ZrTiCu2Si4 (zirconium titanium copper silicide) [P4mm, tetragonal], neutral Si vacancy defect (next to 4 Si, 2 Ti and 2 Zr), 32-atom supercell, referenced to the pure elements / PBEsol / energy of formation 2.4 eV
ordered Mg0.625Cd0.375S [P-4, tetragonal], neutral Mg antisite on the Cd site (site 2 of 2), 32-atom supercell, referenced to the pure elements / PBEsol / energy of formation -1.6 eV
Ga6In2P7As [Cm, monoclinic], neutral In vacancy defect (next to 4 P), 32-atom supercell, referenced to the pure elements / r²SCAN (remark: doubtful: it includes the strain energy of another functional's geometry) / energy of formation 4.2 eV
Nb2Rh2InSb (niobium rhodium indium antimonide) [I-42d, tetragonal], neutral Rh antisite on the Sb site, 24-atom supercell, referenced to the pure elements / r²SCAN / energy of formation 3.8 eV
Sr2Cu4InGe3 (strontium copper indium germanide) [P-4m2, tetragonal], neutral Cu vacancy defect (site 1 of 3), 30-atom supercell, referenced to the pure elements / AM05 (remark: doubtful: it includes the strain energy of another functional's geometry) / energy of formation 1.0 eV
Cs2SrSn2Se4 (cesium strontium tin selenide) [C2/m, monoclinic], neutral Se vacancy defect (7-fold site), 27-atom supercell, referenced to the pure elements / PBEsol / energy of formation 2.4 eV
Zn4HfSnO8 (zinc hafnium tin oxide) [P2/m, monoclinic], neutral O vacancy defect (next to 2 Hf and 2 Zn), 28-atom supercell, referenced to the pure elements / MACE-MPA-0 (machine-learned potential) / energy of formation 5.5 eV
In2Ga3AlN6 (indium gallium aluminum nitride) [R3, rhombohedral], neutral Ga antisite on the In site (site 1 of 2), 24-atom supercell, referenced to the pure elements / WC (remark: doubtful: it includes the strain energy of another functional's geometry) / energy of formation -1.5 eV